First-principles data

When TiSiO4 (P2) is calculated with MACE-MPA-0 (machine-learned potential) (remark: without LO-TO splitting), the highest phonon wavenumber at q = 0 (without LO–TO splitting) is 1045 cm^-1.